First-principles data

Task: estimate the hybrid DFT (HSE06) result for the Pd(Hf) defect in monoclinic hafnium(IV) oxide (most stable configuration of each charge state) (remark: not checked against measurements).
Answer: transition level above valence band (0/-1) 2.31 eV, pressure coefficient of the transition level's height above the valence band (0/-1) 29 meV/GPa and pressure coefficient of the transition level's depth below the conduction band (0/-1) -29 meV/GPa

Q: What does G₀W₀@r²SCAN + r²SCAN relaxation energies give for the Ag(C) defect in 3C-carborundum (F4̄3m) (remark: less sure for a partly filled d or f shell; an unsure finite-size correction; not converged with the cell's size; not checked against measurements)?
A: The transition level above valence band (+3/+2) is 1.14 eV.